Nb2BSb (space group P63/mmc) / r2SCAN / ε″ (interband, 3 eV): 12 / ε″ (interband, 5 eV): 16
ScNb3C4 (space group Cmmm) / r2SCAN / ε″ (interband, 3 eV): 12 / ε″ (interband, 5 eV): 12
intermetallic Rh2ZrIn (space group I4/mmm) / r2SCAN / average volume per atom: 17 A^3/atom
intermetallic Ca2PtAu (space group Amm2) / r2SCAN / formation energy per atom: -0.9 eV per atom
MgMn3O7 (magnesium manganese oxide) (space group R-3) / r²SCAN+U / formation energy per atom: -2.1 eV per atom
Y3Cu2Zn7 (space group R-3m) / r2SCAN / unscreened free-carrier plasma energy ħω_p: 4.60 eV / lowest principal unscreened plasma frequency: 4.08 eV / energy of the lowest-lying plasmon: 13.26 eV / −ε1/ε2 at 633 nm: 1.1 / solar absorptance at zero transmittance: 32 % / T_vis of a 10 nm film: 47 %
intermetallic HfRhCuSn (space group F-43m), 119Sn Mössbauer effect / r2SCAN / isomeric shift of Sn referred to CaSnO3 or SnO2: 1.21 mm/s / Sn quadrupole splitting: 0.00 mm/s
intermetallic BaNiAuSn2 (space group P4/nmm) / r2SCAN / R(450 nm): 37 % / R(550 nm): 52 % / R(633 nm): 61 % / R(650 nm): 61 %